Within r2SCAN meta-GGA, Ag4GeCS6(0 1 0) in Cm (5.9 Å film) is found to have an ionization potential (IP) of 5.61 eV.

FeNiB2 in Pmc2_1 was studied in DFT (PBEsol), where its average distance between Ni and its 7 nearest neighbours equals 2.112 angstrom.